- Zr3TiRh4 in P4/mmm, Hf substituting for Zr (12-fold site), 1 in 12: r2SCAN+SOC average DOS within approximately ±0.4 eV of the Fermi level 0.945 states/eV per atom
- Sr5Al5Sn in P-6m2, No. 187: PBEsol (remark: doubtful) average DOS within approximately ±0.4 eV of the Fermi level 0.415 states/eV per atom
- CaRhIn4 in Pmma, No. 51, tin incorporated on the indium sublattice (next to 2 Ca, 8 In and 2 Rh), 1 in 16: r2SCAN+rVV10+SOC average DOS within approximately ±0.4 eV of the Fermi level 0.221 states/eV per atom
- ZnIn4Ga5 in P1, No. 1: r2SCAN average DOS within approximately ±0.4 eV of the Fermi level 0.376 states/eV per atom